the reaction NH2NH* → NHNH* + H* on Ru(10-15) by harmonic transition-state theory on optB88-vdW//rev-vdW-DF2 (remark: the same calculation in rev-vdW-DF2 missed its lab check on barriers) -> log10 of the rate constant of the forward reaction in s⁻¹ at 200 °C 6.0, log10 of the rate constant of the forward reaction in s⁻¹ at 300 °C 7.3, log10 of the rate constant of the forward reaction in s⁻¹ at 400 °C 8.2, log10 of the reverse reaction rate per site in s⁻¹ at unit coverages and 300 °C 1.8
the reaction N2* → 2 N* on Mo(110) precovered with 12.5 NH per nm², 1.12 nm² cell by harmonic transition-state theory on rev-vdW-DF2 (remark: this method missed its lab check on clean surfaces' barriers; the layer rearranges into a higher form than its reference, and a lower one may exist) -> log10 of the rate constant of the forward reaction in s⁻¹ at 200 °C 0.9, log10 of the rate constant of the forward reaction in s⁻¹ at 300 °C 2.9, log10 of the rate constant of the forward reaction in s⁻¹ at 400 °C 4.2, log10 of the reverse reaction rate per site in s⁻¹ at unit coverages and 300 °C -12.2, log10 γ (reaction probability per gas-phase collision with the surface, no blocking by the layer, 300 °C) -8.1